Formula, Symmetry, Method, Average nearest-neighbor distance around Hf (CN = 3) [Å]
Ta2HfNbC2, P-1, GGA-PBEsol, 2.258